Calculated properties

* rhombohedral Sc2S3 in R-3: DFT (r2SCAN) electron effective mass m* 1.30 mₑ